Calculated properties

Within r²SCAN, InGa$_{2}$Al$_{3}$Sb$_{4}$P$_{2}$ in P1 is found to have a mean nearest-neighbour (NN) distance of phosphorus for a coordination number of 4 of 2.437 Å.
The (100) surface of Pd5Au4Ag2 in P-1 (4.8 Å film) was studied in PBEsol, where its E$_{surf}$ equals 1.8 J m⁻².
A neutral H vacancy defect in barium magnesium bismuth hydride BaMgBiH in P3m1 (32-atom cell, μ$_{i}$ = μ$_{i}$(pure element)) was studied in r²SCAN, where its defect formation enthalpy ΔH$_{f}$ equals 1.0 eV.
CoCu6Al in R-3m was studied in PBEsol+DMFT, where its largest long-lived d-shell local moment in the paramagnetic state equals 1.320 μ_B and its highest instantaneous on-site magnetic moment of the d electrons equals 1.699 μ_B.
Within SevenNet-0 (machine-learned potential), intermetallic Pt$_{4}$Ni$_{3}$Sn in I4/mmm is found to have a mean atomic volume of 15 A^3/atom.
Within revTPSS, a neutral Si-on-Ge antisite defect (site 6 of 7) in ordered Ge$_{0.875}$Si$_{0.125}$ in Pm (supercell size: 32 atoms, chemical potential limit: Si-rich) (remark: doubtful: it includes the strain energy of another functional's geometry) is found to have a defect formation enthalpy ΔH$_{f}$ of 0.1 eV.
Hf substituting for Ti (14-fold site) in Ti2Sn in P63/mmc (1 in 24) was studied in vdW-DF-C09 (remark: doubtful: it includes the strain energy of another functional's geometry), where its substitution energy equals 0.0 eV.
Within r²SCAN+rVV10, a (010) slab of intermetallic Sc$_{6}$NiZn$_{5}$ in Cmmm (13.9 Å slab) is found to have a mean density of states in a window of roughly ±0.2 eV centred on E$_{F}$ of 0.645 states/eV per atom.